Calculations on an M-phase (P21/c) Hf<sub>0.5</sub>Zr<sub>0.5</sub>O<sub>2</sub> (100) film with 7 layers of metal ions and vacuum on both sides (Hf and Zr in alternate planes, bare) with r²SCAN+rVV10 (remark: not checked against measurements) yield an average metal–oxygen bond distance for O bonded to 2 cations on the side with the higher vacuum level of 1.97 Å, a mean QTAIM charge of O coordinated by 2 cations at the surface with the higher vacuum level of -1.21 e, an average metal–oxygen bond distance for O bonded to 4 cations on the side with the higher vacuum level of 2.24 Å and a mean QTAIM charge of O coordinated by 4 cations at the surface with the higher vacuum level of -1.38 e. With r²SCAN+rVV10, we obtain for a freestanding polar orthorhombic (Pmn2_1) HfO<sub>2</sub> (110) slab with 8 cation layers (indexed on a 3.4 × 5.1 × 3.8 Å cell, bare) (remark: not checked against measurements) an average metal–oxygen bond distance for surface O bonded to 2 cations of 2.03 Å, a mean Bader charge of 2-coordinate oxygen at the surface of -1.29 e, an average metal–oxygen bond distance for surface O bonded to 3 cations of 2.14 Å, a mean Bader charge of 3-coordinate oxygen at the surface of -1.33 e, an average metal–oxygen bond distance for surface O bonded to 4 cations of 2.19 Å and a mean Bader charge of 4-coordinate oxygen at the surface of -1.34 e. Calculations on an M-phase (P21/c) ZrO<sub>2</sub> (100) film with 6 layers of metal ions and vacuum on both sides (2×1 cell, bare) with r²SCAN+rVV10 (remark: not checked against measurements) yield an average metal–oxygen bond distance for surface O bonded to 2 cations of 1.98 Å, a mean Bader charge of 2-coordinate oxygen at the surface of -1.21 e, an average metal–oxygen bond distance for surface O bonded to 4 cations of 2.25 Å and a mean Bader charge of 4-coordinate oxygen at the surface of -1.39 e.